Computed values

Ti5Ni3 (space group I4/mcm)
functional: DFT-r2SCAN
real part of the dielectric function at 633 nm: 0.85
imaginary dielectric function ε_2(633 nm): 22

BaLaAgTeS2 (space group Cmcm)
functional: r2SCAN+rVV10
theoretical SOC-corrected minimum direct gap: 1.46 eV

GaSn4Sb5 (space group R3m)
functional: r2SCAN+rVV10
⟨q_Bader⟩(Ga): 0.38 e
⟨q_Bader⟩(Sn): 0.32 e
⟨q_Bader⟩(Sb): -0.33 e

La3Rh4In2 (space group C2/m)
functional: DFT-r2SCAN
remark: elastically unstable
elastic stiffness C11: 104 GPa
elastic stiffness C12: 75.0 GPa
elastic stiffness C13: 83.7 GPa
elastic stiffness C22: 129 GPa
elastic stiffness C23: 75.9 GPa
elastic stiffness C33: 120 GPa